Task: estimate the r2SCAN result for In7GaAs4Bi4 (Pm).
Answer: ΔHf -0.18 eV per atom